Simulation summary

At the DFT-r2SCAN level, ZrGe2O6 (C2/c) shows an elastic stiffness constant C44 of 36.0 GPa, an elastic stiffness constant C55 of 40.7 GPa, an elastic stiffness constant C66 of 69.0 GPa, an elastic stiffness constant C15 of 0.8 GPa, an elastic stiffness constant C25 of -2.4 GPa and an elastic stiffness constant C35 of -4.1 GPa. At the r2SCAN+rVV10 level, NH4CdCl3-type RbSnI3 shows an elastic stiffness constant C44 of 10.1 GPa, an elastic stiffness constant C55 of 7.6 GPa and an elastic stiffness constant C66 of 12.7 GPa. According to r2SCAN+U, CuMg14CoO16 (Pmmm) has an elastic stiffness constant C44 of 143 GPa, an elastic stiffness constant C55 of 139 GPa and an elastic stiffness constant C66 of 150 GPa. According to DFT-r2SCAN, monoclinic Ba5Pd2 (C2/c) (remark: elastically unstable) has an elastic stiffness constant C11 of 19.4 GPa, an elastic stiffness constant C12 of 8.6 GPa, an elastic stiffness constant C13 of 9.4 GPa, an elastic stiffness constant C22 of 29.2 GPa, an elastic stiffness constant C23 of 11.0 GPa and an elastic stiffness constant C33 of 34.9 GPa. At the DFT-r2SCAN level, tetragonal Y2AgAu4Ga3 (P-4m2) shows an elastic stiffness constant C11 of 104 GPa, an elastic stiffness constant C12 of 103 GPa, an elastic stiffness constant C13 of 100 GPa, an elastic stiffness constant C33 of 146 GPa, an elastic stiffness constant C44 of 14.1 GPa and an elastic stiffness constant C66 of 28.9 GPa. At the DFT-r2SCAN level, orthorhombic Ca2C3 (Fdd2) (remark: elastically unstable) shows an elastic stiffness constant C11 of 210 GPa, an elastic stiffness constant C12 of 35.2 GPa, an elastic stiffness constant C13 of 38.3 GPa, an elastic stiffness constant C22 of 133 GPa, an elastic stiffness constant C23 of 15.3 GPa and an elastic stiffness constant C33 of 76.5 GPa. According to DFT-r2SCAN, D019 Mg3Al has an elastic stiffness constant C11 of 80.7 GPa, an elastic stiffness constant C12 of 35.7 GPa, an elastic stiffness constant C13 of 31.6 GPa, an elastic stiffness constant C33 of 76.6 GPa and an elastic stiffness constant C44 of 14.5 GPa. According to DFT-r2SCAN, Zr2Rh4Ga3 (C2/m) (remark: elastically unstable) has an elastic stiffness constant C44 of -29.3 GPa, an elastic stiffness constant C55 of 53.6 GPa, an elastic stiffness constant C66 of 74.1 GPa, an elastic stiffness constant C15 of 20.6 GPa, an elastic stiffness constant C25 of -11.1 GPa and an elastic stiffness constant C35 of -31.8 GPa. At the r2SCAN+U level, SrV2(P2O7)2 (P-1) shows an elastic stiffness constant C44 of 35.7 GPa, an elastic stiffness constant C55 of 62.1 GPa, an elastic stiffness constant C66 of 33.6 GPa, an elastic stiffness constant C14 of -5.1 GPa, an elastic stiffness constant C15 of -19.9 GPa and an elastic stiffness constant C16 of 13.4 GPa. According to DFT-r2SCAN, triclinic CrO(SeO4) (P-1) has an elastic stiffness constant C11 of 141 GPa, an elastic stiffness constant C12 of 45.8 GPa, an elastic stiffness constant C13 of 62.4 GPa, an elastic stiffness constant C22 of 144 GPa, an elastic stiffness constant C23 of 55.1 GPa and an elastic stiffness constant C33 of 226 GPa. According to DFT-r2SCAN, monoclinic SrSc2O4 (C2/c) has an elastic stiffness constant C44 of 42.5 GPa, an elastic stiffness constant C55 of 64.4 GPa, an elastic stiffness constant C66 of 74.4 GPa, an elastic stiffness constant C15 of -4.1 GPa, an elastic stiffness constant C25 of -2.6 GPa and an elastic stiffness constant C35 of -2.1 GPa. According to DFT-r2SCAN, tetragonal LaYAg2 (P4/mmm) has an elastic stiffness constant C11 of 79.5 GPa, an elastic stiffness constant C12 of 50.7 GPa, an elastic stiffness constant C13 of 54.2 GPa, an elastic stiffness constant C33 of 89.7 GPa, an elastic stiffness constant C44 of 24.9 GPa and an elastic stiffness constant C66 of 31.7 GPa.